Computed values

r²SCAN predicts that SrScO₂ [P2₁/m, no. 11] has a theoretical density of 3.42 g/cm^3, a formation energy with respect to competing phases of 60 meV atom⁻¹, a cohesive energy per atom of 6.01 eV/atom and a DOS at the Fermi level of 0.17 per eV per atom. r²SCAN predicts that CaSi2Sb [P21] has a formation energy with respect to competing phases of 71 meV atom⁻¹ and a cohesive energy per atom of 3.97 eV/atom.